DFT results

crystal & symmetry & case & method & remark & result \\
\hline
baddeleyite-type HfO$_{2}$ & - & complex of Ca incorporated on the Hf sublattice and a missing O atom, on O bonded to 3 Hf at 2.08 Å on average, magnetization 1 μB per cell at charge -1 and 0 μB per cell at charge -2, not the lowest-energy form at charge -2 & HSE06 hybrid DFT & such barriers missed their lab check, and real ones can be far lower & classical capture barrier from the configuration-coordinate curves (electron capture at charge -1) 0.01 eV; Marcus capture barrier (electron capture at charge -1) 0.01 eV \\
Si–C bond-breaking reaction between H2O and the organosilicate low-k model compound Si(OH)$_{3}$-CH$_{3}$ in the aqueous phase & - & etchant at 1 mol/L, no additional explicit waters, direct adduct-free path & PBE0-D3(BJ)/SMD//B3LYP-D4 & this method missed its lab check & Gibbs energy barrier at 25 °C (largest rise from the reactants or any minimum reached first) 202.5 kJ/mol; log10 of the Eyring rate per bond in s⁻¹ (25 °C, in pure water) -22.7 \\
near-interface Si dangling bond with three C neighbours at nitrided SiO$_{2}$ on the (0001) and (000-1) faces of 4H-SiC & - & 0.7 Å into the 4H-SiC from interface 1, the Si face, (0001), of 4H-SiC against nitrided SiO2, total charge 0, reaction: Si-H + HCl → Si-Cl + H2 & r²SCAN+rVV10 & one path at one site in one model; not checked against measurements & energy of the initial state relative to the neutral passivated site alone and HCl in the gas 1.05 eV; energy of the transition state relative to the neutral passivated site alone and HCl in the gas 2.13 eV; reaction energy from separated reactants to separated products -0.74 eV \\
amorphous indium-zinc oxide (1:2 In:Zn) & - & Zn atom (bonded to 4 O; 3.43 Å from the defect) at an O vacancy (charge 0; the missing O was bonded to 1 In and 2 Zn; nearest metals Zn at 1.6 Å, Zn at 1.6 Å, In at 1.9 Å, Zn at 3.3 Å and Zn at 3.4 Å) & LAK on r²SCAN geometries & such values missed their lab check; a learned potential made the glass & quadrupole coupling C_Q of ⁶⁷Zn -16.7 MHz \\
ZrCl$_{4}$ on the P-dimer-terminated InP(100)-(2×2) surface with one H on each dimer & - & molecular adsorption, coverage 0.72 nm⁻² & r²SCAN+rVV10 & - & deformation energy of the surface 0.20 eV; deformation energy of the adsorbate 0.97 eV; interaction energy of the deformed adsorbate and surface -2.44 eV; nonlocal dispersion term of the adsorption energy -0.46 eV; zero-point energy change on adsorption 0.01 eV; highest harmonic wavenumber of the adsorbate 403 cm-1 \\
HfZrO4 & Pc & Sc on Hf's site next to a vacancy of O, on the O site with 2 Hf + 2 Zr neighbours at a mean 2.19 Å, net spin 1 μB at charge 0 and 0 μB at charge -1, in a metastable form at charge 0 & HISS & - & mass-weighted displacement ΔQ between the charge states (0/-1) 2.41 amu^½ Å; largest displacement of an atom between the charge states (0/-1) 0.11 Å \\
Hf_1 on Al(100) & - & - & r²SCAN+rVV10 & - & distance to the nearest Al atom (at its lowest site) 2.70 Å; height above the clean surface's outermost atom (at its lowest site) 1.55 Å; magnitude of its Hirshfeld spin moment (at its lowest site) 0.00 μB \\
BAs & F-43m & Ge_B substitutional defect at a 30° Shockley partial with B core, Burgers vector 1/6⟨112⟩, line along ⟨110⟩, glide plane (111), core structure: glide set, with its core atoms paired along the line, one defect per 13.5 Å of line & dielectric-dependent r²SCAN hybrid on r²SCAN geometries & the same calculation in r2SCAN missed its lab check in Si; includes the potential of a charged line, which depends on the cell & binding energy to the dislocation (positive if they attract, charge +1) 1.00 eV \\
clean zincblende ZnS(110) & - & etch step NF3(g) → F (on 1 Zn) + NF2 (on 1 S) (NF3 breaking its N-F bond), 1.22 nm² supercell & transition-state theory on ωB97M-V//r²SCAN+rVV10 & not checked against measurements & log10 of the rate of crossing the barrier in s⁻¹ (from the gas at 1 Torr, per free site, 25 °C) -10.7; log10 of the rate of crossing the barrier in s⁻¹ (from the gas at 1 Torr, per free site, 250 °C) -5.3; log10 of the rate of crossing the barrier in s⁻¹ (from the gas at 1 Torr, per free site, 600 °C) -2.3; log10 of the rate constant of crossing the barrier in s⁻¹ (from the adsorbed state, 25 °C) -4.0; log10 of the rate constant of crossing the barrier in s⁻¹ (from the adsorbed state, 250 °C) 2.8; log10 of the rate constant of crossing the barrier in s⁻¹ (from the adsorbed state, 600 °C) 6.5 \\
amorphous 2:1:1 indium-gallium-zinc oxide & - & In atom (bonded to 6 O; 3.12 Å from the defect) at an O vacancy (charge +2; the missing O was bonded to 2 In and 1 Ga; nearest metals In at 2.0 Å, In at 2.3 Å, Ga at 2.5 Å, In at 3.1 Å and In at 3.4 Å) & r2SCAN meta-GGA & not checked against measurements; a learned potential made the glass; includes a lasting rearrangement of the glass; without the cell's charged background, about 0.2 eV higher per unit of positive charge; with the core hole its sign may differ & initial-state In 1s binding-energy shift (relative to its element's mean in the defect-free film) 0.41 eV; initial-state In 1s binding-energy shift (relative to the same atom without the defect) 0.05 eV \\
a-SiO$_{2}$-coated a-InGaZnO$_{4}$ & - & added Cl atom (bonded to 1 Zn at 2.43 Å and 2 In at 2.72 to 2.75 Å; 2.5 Å into the amorphous InGaZnO4 from the interface) at an O vacancy with added Cl (charge +1; 2.5 Å into the amorphous InGaZnO4 from the interface) in a stack & HSE06 ΔSCF & atoms' shifts narrowly missed their lab check; one small model of the interface; includes a wider rearrangement of the stack & core-level Cl 2p3/2 binding energy (from the valence band maximum of amorphous InGaZnO4, calibrated to one measured line) 196.80 eV \\
bare GaN(10-10) & - & ordered monolayer of the carboxylic acid C13H26O2 (R-COOH → RCOO* + H*, R = dodecyl, H* on a surface anion), 4.06 molecules per nm², 2 per cell & rev-vdW-DF2 & this kind of calculation missed its lab check; such tilts were far too large & mean tilt of the tails from the surface normal 46.5 degrees \\
interstitial Pd impurity in hydrogenated silicon nitride dielectric (amorphous SiN:H, [H] = 20 at.%) & - & q = +2, midgap Fermi level, mean over the most stable site in each supercell & DD-PBE0 on r²SCAN geometries & not checked against measurements; the glass is a bond-switching model; the guest binds to a flaw of the glass in some cells & solution energy (against a free Pd atom) 0.00 eV \\
interstitial O atom near the interface of a Si$_{4}$O$_{5}$N$_{2}$ layer on Si(001) & - & 0.5 Å into the amorphous Si4O5N2 from interface 1, bonded to 2 Si at charge 0 & HSE06 hybrid DFT & one site in one model; shallow levels aren't counted; the defect moves or rebonds away from this site & stable charge across the gap of Si 0.00 e \\
HfSiO4 & I41/amd & P on Si's site next to Si on Hf's site, charge 0, spin 1/2, about C1 symmetry, nucleus: O with 1 Si at 1.59 Å and 1 Hf at 2.09 Å, 2.69 Å from the atom with the most spin & PBEsol on HSE06 geometries & - & isotropic ¹⁷O hyperfine coupling a -53.2 MHz; axial ¹⁷O hyperfine coupling b (A∥ = a + 2b) -5.29 MHz; quadrupole coupling eQVzz/h of ¹⁷O -2.36 MHz; net spin on the atom (in its Voronoi cell) 0.052 electrons \\
zinc blende AlN with Ca on 16.7% of the cation sites and Ge on 16.7% of the cation sites & - & stress-free, one quasi-random Al32Ca8Ge8N48 cell & r2SCAN meta-GGA & not checked against measurements & energy relative to the wurtzite phase 53.6 meV per formula unit \\
uptake of one C$_{7}$H$_{6}$O$_{3}$ by aqueous [WO$_{3}$(OH)]⁻ to form [WO$_{2}$(C$_{7}$H$_{4}$O$_{3}$)(OH)(H$_{2}$O)]⁻ & - & ligand, in any protonation state: salicylate & PBE0-D3(BJ)/SMD//B3LYP-D4 with 12 explicit outer waters & not checked against measurements, and ωB97M-V/SMD's mean absolute error on binding constants is 2.5 log units & log10 of the equilibrium constant at 25 °C 2.3 \\
H-terminated Ge(110) (one H per surface Ge atom) & - & etch step (*Ge)(*GeH)2Ge• + SF4(g) → (*Ge)(*GeH)2GeF + SF3(g) (the dangling bond taking F from SF4), cell area 1.36 nm² & HSE06-D3(BJ)//r²SCAN+rVV10 with a ωB97M-V cluster correction & not checked against measurements; a structure isn't fully relaxed; its electronic state is in doubt & desorption energy of the gaseous product 0.29 eV \\
H$_{2}$Se on clean monoclinic ZrO$_{2}$(-111) & - & molecular adsorption, coverage 0.75 nm⁻² & r²SCAN+rVV10 & at best metastable, as a reacted form is lower in r2SCAN+rVV10 & net Bader charge on the adsorbate 0.04 e; vacuum level shift on adsorption -0.24 eV \\
Mo & Im-3m & Cl–Cl solute pair (both atoms on Mo lattice sites), 108-atom host supercell & r2SCAN meta-GGA & the two sharing one site, which wasn't tried, may be lower & Cl-Cl distance (in the most stable configuration found) 2.78 Å \\
bare WC(0001), ending in W & - & ordered monolayer of the phosphonic acid C6H7O3P (R-PO(OH)2 → RPO3H* + ½ H2, R = phenyl), molecular coverage 3.9 nm⁻², 2 per periodic cell & optB88-vdW on rev-vdW-DF2 geometries & not checked against measurements & reaction energy per molecule (from the uncoated surface and the gas, negative if favourable) -3.32 eV \\
amorphous SiO$_{2}$ with 4.1 OH/nm² & - & band of the wag of CH2 bonded to C and Si (mixed with the rock of CH3 bonded to C; one mode per cell) at the reacting site before the step O-H* + O-Si(nPr)Cl2* → (O)2Si(nPr)Cl* + HCl (earlier: Si(nPr)Cl3 binds at O-H and loses Cl as HCl), 1.5 nm² surface cell & rev-vdW-DF2 & such values missed their lab check in r2SCAN+rVV10; one small patch, and a learned potential made the glass & harmonic wavenumber 1189 cm-1 \\
hydroxylated β-Ga2O3(010), with 5.8 terminal OH and 5.8 bridging OH per nm² & - & reaction OH* + AcOH → OAc* + H2O (surface group's replacement), 1.37 nm² cell & rev-vdW-DF2//r²SCAN+rVV10 & not checked against measurements & activation barrier (from the adsorbed state) 0.00 eV; transition-state energy (relative to the separated reactants) -1.13 eV; reverse barrier (from the adsorbed products) 0.00 eV; overall barrier (largest rise from any state to a later one, desorption included) 0.60 eV \\
MgO & - & Mn incorporated on the Mg sublattice, charge +1, spin 2, about D4h symmetry, nucleus: Mg with 6 O at 2.07 to 2.11 Å, 4.24 Å from the atom with the most spin, mean of 2 alike & HSE06 hybrid DFT & the isotropic part lacks core polarization & isotropic ²⁵Mg hyperfine coupling a -0.57 MHz; axial ²⁵Mg hyperfine coupling b (A∥ = a + 2b) -0.11 MHz \\
α-Al$_{2}$O$_{3}$ & R-3c & complex of La incorporated on the Al sublattice and La incorporated on the Al sublattice, charge +1, spin 1/2, about C1 symmetry, nucleus: Al with 6 O at 1.81 to 1.97 Å, 1.97 Å from the atom with the most spin & r²SCAN on HSE06 geometries & - & net spin on the atom (in its Voronoi cell) 0.002 electrons \\
β-Si$_{3}$N$_{4}$ & P6$_{3}$/m & complex of Ge incorporated on the Si sublattice and Hf incorporated on the Si sublattice, charge -1, spin 1/2, about C1 symmetry, nucleus: Si with 4 N at 1.68 to 1.78 Å, 2.89 Å from the atom with the most spin, the higher in isotropic coupling's size of 2 such & HSE06 hybrid DFT & this charge is never the stable one & net spin on the atom (in its Voronoi cell) 0.111 electrons; net p spin on the atom (in its PAW sphere) 0.015 electrons; net d spin on the atom (in its PAW sphere) 0.020 electrons \\
SiF$_{3}$N(CH$_{3}$)$_{2}$* → N(CH$_{3}$)$_{2}$* + SiF$_{3}$* step on the Si-terminated ZrSi$_{2}$(021) slab (bulk axes ordered c < a < b) & - & - & harmonic transition-state theory on rev-vdW-DF2 & this method missed its lab check on barriers; DFT didn't follow the whole path & log10 of the forward rate constant in s⁻¹ (200 °C) 5.9; log10 of the forward rate constant in s⁻¹ (300 °C) 6.7; log10 of the forward rate constant in s⁻¹ (400 °C) 7.3; log10 of the backward rate constant in s⁻¹ (300 °C, per site at unit coverages) -2.5; log10 of the reaction probability per collision from the gas (300 °C) -6.0 \\
the reaction Rh(Cp)* + O* → Rh* + cyclo[CH(O)CHCHCHCH]* on Rh(100) & - & - & harmonic transition-state theory on RPBE//rev-vdW-DF2 & - & log10 of the forward rate constant in s⁻¹ (200 °C, per site at unit coverages) -14.2; log10 of the forward rate constant in s⁻¹ (300 °C, per site at unit coverages) -9.7; log10 of the forward rate constant in s⁻¹ (400 °C, per site at unit coverages) -6.6; log10 of the backward rate constant in s⁻¹ (300 °C, per site at unit coverages) 0.1 \\
a-InGaZnO$_{4}$ model prepared by cooling at 3 K/ps & - & Zn atom (bonded to 4 O and 1 H; to 4 O without the defect; 2.18 Å from the defect) at an O vacancy with one H 3.7 Å away (charge -1; as H on metal; the missing O was bonded to 1 In, 1 Ga and 2 Zn; the metals nearest to the vacant site are Ga at 1.2 Å, Ga at 1.7 Å, Ga at 2.8 Å, Zn at 3.0 Å and In at 3.3 Å) & r2SCAN meta-GGA & such values missed their lab check; a learned potential made the glass; it may ionize in a larger cell; metals trap two of the electrons, and in HSE06 such forms are almost never as stable as charge +1 & quadrupole coupling C_Q of ⁶⁷Zn -35.8 MHz; field-gradient asymmetry η 0.10 \\
amorphous gallium-zinc oxide (5:1 Ga:Zn) & - & Ga atom (bonded to 5 O; to 4 O without the defect; 2.32 Å from the defect) at interstitial H (charge +1; as a hydroxyl; nearest metals Ga at 2.3 Å, Ga at 2.3 Å, Ga at 2.5 Å, Ga at 3.3 Å and Ga at 3.3 Å) & LAK on r²SCAN geometries & such values missed their lab check; a learned potential made the glass & quadrupole coupling C_Q of ⁷¹Ga 15.8 MHz \\
hydrogen interstitial (H_i) in amorphous In-Zn oxide with In:Zn = 1:5 & - & structure 6, 150 atoms per cell & HSE06 + transition-state theory with r²SCAN prefactors & a learned potential made the glass; the activation energy is too high, to judge by measurements & log10 of the defect's diffusivity in cm²/s (charge +1, at 100 °C) -14.0 \\
Ge:Cd (Fd-3m, [Cd] = 6.8×10²⁰ cm⁻³, 1.56% of Ge sites) & - & neutral dopants in a periodic supercell, undoped r2SCAN lattice parameters & r2SCAN meta-GGA & not checked against measurements & calculated change in the band gap from the dopants' lattice strain alone -0.023 eV \\